Calculated properties

When the gas-phase reaction SeMe(NEt2) → SeMe + NEt2 is calculated with PBE0-D3(BJ), the d_reactant(Se-N), leaving ligand is 1.847 Å, the Σ(Wiberg-Mayer bond orders) to the leaving ligand is 0.95, the relaxed force constant (1/compliance constant) of the scissile bond is 271 N/m, the Bader charge of the leaving ligand in the reactant is -0.34 e and the vertical electronic dissociation energy (unrelaxed fragments) is 223 kJ/mol.